CaPdAgSn2 in F222, I-4m2 order by MS-PBEl → density of states N(E) averaged over approximately EF ± 0.4 eV 0.442 states/eV per atom
intermetallic Fe2AuPdNi4 in P4/mmm by GGA-PBEsol → lowest q = 0 optical phonon frequency ν_opt (minus sign if imaginary) 111.2 cm^-1
LaPt4NiGa2 in R-3m by r²SCAN → formation energy -0.75 eV atom⁻¹
AlCrGaInO6 in R3, FM configuration by SOGGA → magnetic moment 0.30 μ_B/atom
strontium titanium iron oxide Sr3TiFe2O9 in P4/mmm, uniaxial [110] strain of +0.8% by PBEsol+DMFT → largest persistent d-electron local moment in the paramagnet 3.745 μ_B, instantaneous d-shell moment (maximum over sites) 3.907 μ_B
SnMo2Se2Te4 in P3m1 by r²SCAN+rVV10 → density of states N(E) averaged over approximately EF ± 0.2 eV 0.118 states/eV per atom
intermetallic Mn2FePtPd2 in P4mm, uniaxial [110] strain of +3% by r²SCAN (remark: not the ground state) → magnetic moment 2.14 μ_B/atom
BAl4P4As in I-4 by r²SCAN+D3(BJ) → calculated Eg (direct) 2.133 eV
MgCdTe2 in Amm2, +1% uniaxial strain along [010] by PET-OMAD-S (machine-learned potential) → strain energy per atom 0.288 meV/atom, axial stress under uniaxial loading (tensile positive) 0.256 GPa
C2N2S in Pbca by RS-DDH → calculated electronic band gap 6.53 eV
intermetallic PdCo2PtSn2 in P3m1 by LDA → density of states N(E) averaged over approximately EF ± 0.2 eV 0.840 states/eV per atom, spin polarization near EF -13.76 %, highest spin magnetic moment among all atomic sites 0.163 μ_B
C5Si3TaV in P3m1 by PET-OMat-S (machine-learned potential) → single-crystal elastic constant C44 26.59 GPa, VRH Poisson's ratio 0.345